Calculations on a S-for-O substitution (S_O) in ordered Hf0.5Zr0.5O2 in Pc, No. 7 (polar orthorhombic phase, Hf and Zr in alternate (001) planes, charge -1, spin 1/2, on the O site with 1 Hf and 2 Zr at a mean 2.11 Å, about C1 symmetry, nucleus: Zr with 6 O at 2.10 to 2.38 Å and 1 S at 2.37 Å, with the most spin) with HSE06 (remark: not checked against measurements) yield a quadrupole interaction constant eQV_zz/h for zirconium-91 of -47.3 MHz and an EFG asymmetry parameter η of 0.70. With r2SCAN+rVV10, we obtain for a loss peak (mostly the symmetric stretch of H bonded to Ru and Si) in the infrared difference spectrum (after less before, reacting groups only, field normal to the surface, 20 cm-1 line width) of the step SiH2Cl* → SiH2* + Cl* (earlier: SiH2Cl2 dissociates at its bond to Cl) on pristine Ru(0001) (computational cell 1.0 nm² in area) (remark: not checked against measurements; two H had left the Si atom beforehand, which the equation doesn't show; the product may have lower forms) a loss of infrared intensity per cell, expressed as that of a single line of equal height of 15 km/mol. Calculations on Ag on Al's site in Ti2AlN in P63/mmc with r²SCAN (remark: not checked against measurements) yield an Ag impurity formation energy, referenced to bulk Ag and bulk Al of 1.23 eV. Calculations on the reaction WCl5 → WCl4* + Cl* (dissociative adsorption) on bare Ta(110) surface (slab model with a 1.23 nm² lateral cell) with r2SCAN+rVV10 (remark: this method missed its lab check on barriers; no saddle was found; the barrier from the intact adsorbed state is unknown) yield an E_a from the start of the path of 0.00 eV. Calculations on C on Al's site next to Zr on Al's site in alpha-Al2O3 in R-3c (charge +2) with r²SCAN (remark: such values missed their lab check, which had only other elements) yield an initial-state contribution to the Al 2p XPS binding-energy shift from the pristine crystal, averaged over 2 atoms 3.2 Å from the defect centre of 0.38 eV and an initial-state contribution to the Al 2p XPS binding-energy shift from the pristine crystal, averaged over 3 atoms 3.8 Å from the defect centre of 0.98 eV. Calculations on subsurface C_i beneath Si/Ti-terminated Ti5Si3(0001) (2.1 C atoms/nm², lowest-energy site within 2.15 Å below the surface) with RPBE on rescaled rev-vdW-DF2 geometries (remark: the same calculation in rev-vdW-DF2 missed its lab check on pure metals) yield an E_abs (C reference: CH4(g) − 2 H2(g), exothermic if < 0) of -0.80 eV and an energy relative to the C adatom of -2.05 eV. With DD-r2SCAN, we obtain for the Ca–P complex (Ca_Ga–P_N) in wurtzite gallium nitride in P63mc, No. 186 (μ_tot(q = +3) = 0 μB, μ_tot(q = +2) = 1 μB, q = +3 in a metastable atomic configuration) (remark: it has rearranged away from the named sites; one charge is never the lowest (negative U); the same atoms are lower as another defect; such values missed their lab check) a relaxation energy in charge state +3, from the equilibrium geometry of charge state +2 of 0.52 eV, a Huang–Rhys factor in charge state +3, starting from the geometry of charge state +2 of 15, an effective harmonic phonon energy of the q = +3 potential energy curve in the +3/+2 configuration coordinate diagram of 29 meV, a relaxation energy in charge state +2, from the equilibrium geometry of charge state +3 of 0.59 eV, a Huang–Rhys factor in charge state +2, starting from the geometry of charge state +3 of 17 and an effective harmonic phonon energy of the q = +2 potential energy curve in the +3/+2 configuration coordinate diagram of 29 meV. With r²SCAN, we obtain for a Zn atom (bonded to 4 O; 3.46 Å from the defect) at an O vacancy (charge 0; the missing O was bonded to 2 In and 1 Ga; nearest metals In at 1.6 Å, Ga at 1.7 Å, In at 2.2 Å, In at 3.1 Å and Zn at 3.5 Å) in amorphous 3:1:1 indium-gallium-zinc oxide (remark: such values missed their lab check; a learned potential made the glass) a ⁶⁷Zn C_Q of 22.8 MHz and an EFG asymmetry parameter η of 0.62.